H/Si₀.₅Ge₀.₅(100)-(2×1) at a coverage of one H on each dimer atom, etch step (*Ge)2(*SiH)Ge• + CH3F(g) → (*Ge)2(*SiH)GeF + CH3(g) (the dangling bond taking F from CH3F), in-plane cell area of 1.22 nm² by r2SCAN+rVV10 (remark: one random arrangement of the alloy) => outward dipole moment of the cell at the TS relative to the unreacted surface 0.22 e Å, Hirshfeld partial charge on the reacting germanium in the transition state 0.11 e, Hirshfeld partial charge on the reacting carbon in the transition state -0.03 e, Hirshfeld partial charge on the reacting fluorine in the transition state -0.17 e, dipole moment change Δμ_z per cell (z pointing out of the surface, after minus before the step, any volatile product removed) -0.21 e Å